Calculated properties

| compound | space group | case | functional | remark | result | experiment |
|---|---|---|---|---|---|---|
| LuSc$_7$Al$_{24}$N$_{32}$ | #35 | - | r²SCANh | - | calculated energy band gap 4.02 eV | - |
| Ca2VO3 | P-3m1 | - | r²SCAN+rVV10 | or more | highest hole effective mass in any crystal direction 50 m0 | - |
| (11$\bar{2}$1)-oriented ZrCoSn surface | #189 | - | r2SCAN meta-GGA | on the ZrCo side of (11−21), N next to Co and Zr, H to Co | activation barrier E$_a$ for NH$_3$(ads) dissociation calculated with the r2SCAN functional 0.77 eV; transition-state energy E$_{TS}$ for dissociative adsorption of NH$_3$ (r²SCAN) -0.414 eV | - |
| YAl$_3$N$_4$ | #8 | - | r²SCAN+rVV10 | - | theoretical density 3.86 g/cm³; energy relative to the most stable decomposition products 282 meV atom⁻¹; cohesive energy 5.83 eV/atom | - |
| Zr$_5$Sn$_3$Si | #193 | - | r2SCAN meta-GGA | - | mean atomic volume 21.3 Å³/atom | - |
| Na$_3$GeTaSi$_3$O$_{12}$ | #206 | element: Si | an NMR calculation (GIPAW in r²SCAN-L) | - | largest ²⁹Si shielding span 47 ppm | - |
| SrHf(AsO4)2 | C2/m | - | r2SCAN meta-GGA | - | calculated energy band gap 4.63 eV | - |
| Mn2FeGe3 | P3 | - | r2SCAN meta-GGA | - | modulus of elasticity in shear 53 GPa; Young's modulus of elasticity 133 GPa | - |
| Sr15ZnIn16O40 | P1 | - | r²SCANh | - | net spin moment 0.00 μ_B/atom | - |
| Fe8Co2Ga | C2/m | (201) surface | r2SCAN meta-GGA | - | electron work function 4.11 eV | - |
| ZrO$_2$ | #29 | - | evGW0 | - | calculated energy band gap 6.04 eV | ZrO2 (phase not stated): band gap = 5.6 eV |
| (10-1) BiNiVO5 surface | P-1 | - | r²SCAN+U | - | surface energy σ 0.68 J m-2 | - |
| (0001)-oriented Pt$_2$Se$_3$ surface | #166 | - | vdW-DF-cx | - | surface energy σ 0.27 J m-2 | - |
| TaVC | #156 | - | r2SCAN meta-GGA | - | elongation of the equilibrium crystal habit 1; flatness of the Wulff construction 1.03; proportion of the equilibrium particle surface occupied by the dominant facet type 71 %; weighted surface energy of the Wulff shape 2.72 J m-2; 5 nm particle formation energy -0.292 eV/atom; equilibrium crystal shape (ECS) sphericity Ψ 0.88 | - |
| NiWO$_4$ | #13 | $\mathrm{V_{Ni}}^{0}$ defect | r²SCAN+U | - | net magnetic moment of the vacancy supercell relative to the pristine supercell 0.00 μ_B | - |
| Sc$_4$Sb$_3$Se | #65 | - | r²SCAN+rVV10 | - | elongation of the equilibrium crystal habit 1.07; flatness of the Wulff construction 1.002; weighted surface energy of the Wulff shape 0.69 J m-2; 5 nm particle formation energy -1.154 eV/atom; equilibrium crystal shape (ECS) sphericity Ψ 0.81 | - |
| W$_{15}$InB$_{16}$ | #5 | - | r2SCAN meta-GGA | - | theoretical density 15.06 g/cm³; energy relative to the most stable decomposition products 125 meV atom⁻¹; cohesive energy 7.15 eV/atom; electronic density of states at the Fermi level N(E$_F$) 0.36 per eV per atom | - |
| CrB-type VB | #63 | - | r2SCAN meta-GGA | - | γ (most stable face and termination, B-rich limit) 4.07 J m-2; work function Φ for the most stable facet and termination at the B-rich limit 3.83 eV | - |
| SrAg$_3$Sb$_2$ | #164 | $\mathrm{V_{Sr}}^{0}$ defect | r2SCAN meta-GGA | - | net magnetic moment of the vacancy supercell relative to the pristine supercell 0.00 μ_B | - |
| MnPtZn$_2$ | #225 | - | r2SCAN meta-GGA | - | theoretical density 11.24 g/cm³; energy relative to the most stable decomposition products 37 meV atom⁻¹; cohesive energy 3.42 eV/atom; electronic density of states at the Fermi level N(E$_F$) 0.30 per eV per atom | - |
| YAlSe$_3$ | #6 | - | r2SCAN meta-GGA | - | net spin moment 0.00 μ_B/atom | - |
| AgHg$_2$AlTe$_4$ | #121 | - | r²SCAN+rVV10 | - | theoretical density 6.69 g/cm³; energy relative to the most stable decomposition products 2 meV atom⁻¹; cohesive energy 2.56 eV/atom | - |
| (100)-oriented Th$_3$Ge$_2$ surface | #127 | - | r2SCAN meta-GGA | - | surface energy σ 1.34 J m-2 | - |
| Ag2Ga2SeS3 | C2 | Ti on Ga's site | r²SCAN, against HSE06's band edges | - | donor ionization energy ΔE$_D$ from the conduction band edge 0.78 eV; distance of the deepest charge transition level from the closer band edge 0.78 eV | - |